Compound & Symmetry & System & Method & Remark & Result \\
\hline
defect complex of an oxygen vacancy and an added nitrogen atom near the a-Al2O3/a-InGaZnO4 heterointerface & - & 6.6 Å into the a-InGaZnO4 from interface 2 & HSE & one site in one model & net spin magnetic moment in charge state -1 0.00 μ_B; shortest bond distance from the N atom, to a neighbouring Ga, charge state -1 1.885 Å; net atomic charge on the N atom from IAO population analysis, charge state -1 -1.09 e \\
amorphous InGaZnO_x (In/Ga/Zn molar ratio 3/1/1) & - & O atom (neighbours In at 2.14 Å (which has 6 O), In at 2.20 Å (6 O), In at 2.20 Å (5 O), In at 2.24 Å (6 O)), quenched structure 6, no defects & r2SCAN ΔSCF & not checked against measurements; a learned potential made the glass & O 1s core-level shift (CLS) from the mean O binding energy in the pristine film 0.27 eV \\
aqueous-phase TS2 for H3O⁺ acid hydrolysis of the Si-O bond in the SiO2 model cluster Si(OH)3-OSiH3 & - & 4 further explicit waters, etchant at 1 mol/L, associative path; at this point: H transfer & B3LYP-D4/C-PCM & - & d(Si–O) for the bond to the leaving group 1.817 Å; magnitude of the unstable-mode frequency 346 cm⁻¹ \\
4H-SiC & P6_3mc & Mg_Si-Cl_C complex, 4H polytype, charge 0, spin 1/2, on the hexagonal site of C and the quasi-cubic site of Si, about C1 symmetry, nucleus: Si with 3 C at 1.83 Å, 1 Cl at 2.47 Å and 3 Si at 2.61 to 2.64 Å, with the most spin & HSE & the isotropic part lacks core polarization & eigenvalue of A(²⁹Si) closest to zero -63.8 MHz; intermediate-magnitude principal value of the ²⁹Si hyperfine tensor -63.8 MHz; ²⁹Si A-tensor eigenvalue of greatest magnitude -206 MHz \\
bare Ru(0001) & - & band of the torsion of CH3 bonded to three Ru (mixed with the rock of CH3 bonded to three Ru; 3 modes per cell) at the reacting site after the step AlMe2* → AlMe* + Me* (earlier: AlMe3 monomer dissociates at its bond to Me), 1.0 nm² cell & r2SCAN+rVV10 & such values missed their lab check in r2SCAN+rVV10; one Me had left the Al atom beforehand, which the equation doesn't show; the product may have lower forms & harmonic frequency ω of the band's lowest-frequency mode 468 cm⁻¹; maximum harmonic wavenumber among the band's modes 487 cm⁻¹ \\
a single W adatom on Mo(110) with Ge in a quarter of its top layer & - & - & r2SCAN+rVV10 & not checked against measurements; the added element's arrangement is assumed & adatom migration barrier for hopping in the most favourable direction 1.063 eV; E_a for exchange with a surface atom 0.420 eV \\
interstitial H near the interface of nitrided SiO2 on Si0.75Ge0.25(110) strained to Si & - & 0.5 Å into the amorphous SiO2 from interface 1, bonded to 1 N at charge +1, bonded to 1 Si at charge -1, Fermi level at the VBM of Si0.75Ge0.25, against H2 molecules & HSE & one site in one model; the H stays a proton, with its electrons on the stack's own atoms; not checked against measurements & formation energy (q = 0) 1.26 eV \\
hydroxylated monoclinic ZrO2(-111), with 4.5 bridging OH per nm² & - & reaction O-Zr(C5H5)(NMe2)2* + O3 → O-Zr(C5H5)(NMe2)(NMeCH2-OOOH)* (oxidant's insertion; following O-H* + ZrCp(NMe2)3 → O-Zr(C5H5)(NMe2)2* + HNMe2; the grafted Zr is bonded to two O of the surface), 1.33 nm² cell & HSE06-D3(BJ)//r2SCAN+rVV10 & not checked against measurements; other bonds change too & reaction energy from separated reactants to product -2.74 eV \\